Calculated properties

Task: estimate the LC-ωPBE-D3(BJ)/SMD//B3LYP-D4 result for the aqueous cleavage of the B-O bond of [B(OH)F2-OSiH3]⁻ (a cluster model of borosilicate glass) by water (3 further explicit waters, in pure water, dissociative path) (remark: this method missed its lab check; no saddle was found, so a constrained structure stands in for it).
Answer: Gibbs energy of the first transition state relative to the separated reactants (B-O breaks, 25 °C) 113.6 kJ/mol

Task: estimate the LC-ωPBE-D3(BJ)/SMD//B3LYP-D4 result for the oxidation by aqueous H2O2 of the Si-Si bond at a (100)-like SiF2-Si edge site of the H-terminated Si10 cage model of silicon (3 further explicit waters, etchant at 1 mol/L, multistep oxidation) (remark: this method missed its lab check; in ωB97M-V/SMD it lies below a neighboring minimum, so is no barrier from that side).
Answer: Gibbs energy of the first transition state relative to the separated reactants (Si-O forms and H transfer, 25 °C) 34.5 kJ/mol

Task: estimate the PBE0-D3(BJ)/SMD//B3LYP-D4 result for H3O⁺-assisted Ge–Si bond oxidation by H2O2 in aqueous solution for the Ge(SiH3)(OH)2-SiH3 cluster model of SiGe (3 further explicit waters, etchant at 1 mol/L, its parts already together, multistep oxidation) (remark: this method missed its lab check; in ωB97M-V/SMD it lies below a neighboring minimum, so is no barrier from that side).
Answer: Gibbs energy of the first transition state relative to the separated reactants (Si-O forms and 2 H transfers, 25 °C) 62.0 kJ/mol

Task: estimate the ωB97M-V/SMD//B3LYP-D4 result for the aqueous oxidation of the Si-Ge bond of SiH2(OH)-Ge(GeH3)3 (a cluster model of SiGe) by peracetic acid (3 further explicit waters, etchant at 1 mol/L, multistep oxidation) (remark: this method missed its lab check; in ωB97M-V/SMD it lies below a neighboring minimum, so is no barrier from that side).
Answer: Gibbs energy of the first transition state relative to the separated reactants (Si-O forms and H transfer, 25 °C) 62.9 kJ/mol and Gibbs energy of the second transition state relative to the separated reactants (2 H transfers, 25 °C) 57.8 kJ/mol

Task: estimate the PBE0-D3(BJ)/SMD//B3LYP-D4 result for the aqueous cleavage of the Si-O bond of Si(OSi(OH)3)2F-OSi(OH)3 (a cluster model of SiO2) by F⁻ (3 further explicit waters, etchant at 1 mol/L, associative path) (remark: this method missed its lab check; in ωB97M-V/SMD it lies below a neighboring minimum, so is no barrier from that side).
Answer: Gibbs energy of the first transition state relative to the separated reactants (Si-F forms, 25 °C) 20.6 kJ/mol

Q: What does ωB97M-V/C-PCM//B3LYP-D4 give for the aqueous oxidation of the Si-Si bond of Si(OSiH3)(SiH3)2-SiH3 (a cluster model of silicon under its native oxide) by HO2⁻ (3 further explicit waters, etchant at 1 mol/L, multistep oxidation) (remark: this method missed its lab check; in ωB97M-V/SMD it lies below a neighboring minimum, so is no barrier from that side)?
A: The Gibbs energy of the first transition state relative to the separated reactants (Si-O forms, 25 °C) is 20.5 kJ/mol.

Task: estimate the PBE0-D3(BJ)/SMD//B3LYP-D4 result for aqueous Si-O hydrolysis of low-k OSG (cluster model Si(CH3)(OH)2-OSiH3) (3 further explicit waters, in pure water, associative path) (remark: this method missed its lab check; in ωB97M-V/SMD it lies below a neighboring minimum, so is no barrier from that side).
Answer: Gibbs energy of the first transition state relative to the separated reactants (Si-O forms and 2 H transfers, 25 °C) 95.8 kJ/mol and Gibbs energy of the second transition state relative to the separated reactants (Si-O breaks and H transfer, 25 °C) 97.1 kJ/mol

Q: What does LC-ωPBE-D3(BJ)/SMD//B3LYP-D4 give for the aqueous oxidation of the Si-Ge bond of Si(GeH3)2F-GeH3 (a cluster model of SiGe) by HO2⁻ (3 further explicit waters, etchant at 1 mol/L, multistep oxidation) (remark: this method missed its lab check; no saddle was found, so a constrained structure stands in for it)?
A: The Gibbs energy of the first transition state relative to the separated reactants (Si-O forms, 25 °C) is 30.0 kJ/mol.

Task: estimate the ωB97M-V/SMD//B3LYP-D4 result for H3PO4-mediated Si–N bond breaking with H3O⁺ participation in the Si(NH2)2F-NHSiH3 cluster model of SiN_x in aqueous media (3 further explicit waters, etchant at 1 mol/L, its parts already together, associative path) (remark: this method missed its lab check; in ωB97M-V/SMD it lies below a neighboring minimum, so is no barrier from that side).
Answer: Gibbs energy of the first transition state relative to the separated reactants (Si-O forms, 25 °C) -16.8 kJ/mol and Gibbs energy of the fifth transition state relative to the separated reactants (H transfer, 25 °C) -124.2 kJ/mol

Task: estimate the ωB97M-V/SMD//B3LYP-D4 result for Si–Si bond cleavage by water in the Si cluster model Si(SiH3)2F-SiH3 in the aqueous phase (3 further explicit waters, in pure water, associative path) (remark: this method missed its lab check; in ωB97M-V/SMD it lies below a neighboring minimum, so is no barrier from that side).
Answer: Gibbs energy of the first transition state relative to the separated reactants (Si-O forms and 2 H transfers, 25 °C) 71.7 kJ/mol

Q: What does ωB97M-V/SMD//B3LYP-D4 give for the aqueous Ga(OH)2(H2O)-NHGa(OH)2(H2O) + HCl reaction (Ga–N cleavage, GaN cluster model) (3 further explicit waters, etchant at 1 mol/L, its parts already together, a path on which the metal first binds the new group) (remark: this method missed its lab check; no saddle was found, so a constrained structure stands in for it; includes the metal's uptake of water; the metal may hold too few waters; forms with a further bridge, which can be much lower, were left out)?
A: The Gibbs energy of the first transition state relative to the separated reactants (Ga-Cl forms, 25 °C) is -21.2 kJ/mol.

Q: What does ωB97M-V/SMD//B3LYP-D4 give for Si–Sn bond cleavage in SiF3-SnH3 (a cluster model of SiGeSn) by F⁻ in aqueous solution (3 further explicit waters, etchant at 1 mol/L, associative path) (remark: this method missed its lab check; no saddle was found, so a constrained structure stands in for it)?
A: The Gibbs energy of the first transition state relative to the separated reactants (Si-F forms, 25 °C) is 28.2 kJ/mol.

Q: What does ωB97M-V/C-PCM//B3LYP-D4 give for the splitting of the Si–F bond in SiH(SiH3)2–F (a cluster mimicking Si after halogen-based etching) by molecular water under aqueous conditions (3 further explicit waters, in pure water, associative path) (remark: this method missed its lab check; in ωB97M-V/SMD it lies below a neighboring minimum, so is no barrier from that side)?
A: The Gibbs energy of the first transition state relative to the separated reactants (Si-O forms and 2 H transfers, 25 °C) is 72.0 kJ/mol and the Gibbs energy of the second transition state relative to the separated reactants (Si-F breaks and 2 H transfers, 25 °C) is 76.6 kJ/mol.

Q: What does r²SCAN-D4/SMD//B3LYP-D4 give for the splitting of the Si-H bond of the SiGe model compound Si(GeH3)2F-H by the F⁻ anion in water (3 further explicit waters, etchant at 1 mol/L, associative path) (remark: this method missed its lab check; no saddle was found, so a constrained structure stands in for it)?
A: The Gibbs energy of the first transition state relative to the separated reactants (Si-F forms, 25 °C) is 31.4 kJ/mol.

Task: estimate the ωB97M-V/SMD//B3LYP-D4 result for Si–Ge bond oxidation by aqueous HO2⁻ in the Si(OSiH3)3-GeH3 cluster model of native-oxide-covered SiGe (3 further explicit waters, etchant at 1 mol/L, multistep oxidation) (remark: this method missed its lab check; no saddle was found, so a constrained structure stands in for it).
Answer: Gibbs energy of the first transition state relative to the separated reactants (Si-O forms, 25 °C) 33.9 kJ/mol

Task: estimate the r²SCAN-D4/SMD//B3LYP-D4 result for the wet-etch step in which aqueous OH⁻ cleaves the Ge-H bond of the Ge cluster model GeH2(GeH3)-H (3 further explicit waters, etchant at 1 mol/L, direct path with no adduct) (remark: this method missed its lab check; no saddle was found, so a constrained structure stands in for it).
Answer: Gibbs energy of the first transition state relative to the separated reactants (Ge-O forms, Ge-H breaks and H transfer, 25 °C) 126.9 kJ/mol